## alpha-quartz silicon dioxide (space group P3_221), (Cu_i–C_Si) defect complex, charge +2, spin 1/2, about C1 symmetry, nucleus: O with 2 Si at 1.62 to 1.64 Å, 2.49 Å from the atom with the most spin
r2SCAN on HSE06 geometries results
nuclear quadrupole coupling constant of ¹⁷O: -4.63 MHz
Voronoi atomic spin population ρ: 0.010 electrons

## monoclinic hafnium dioxide, Cu_Hf, charge -2, spin 1/2, about C1 symmetry, nucleus: O with 1 Cu at 2.11 Å and 3 Hf at 2.12 to 2.22 Å, 2.11 Å from the atom with the most spin
r2SCAN on HSE06 geometries results
nuclear quadrupole coupling constant of ¹⁷O: -1.57 MHz
Voronoi atomic spin population ρ: 0.080 electrons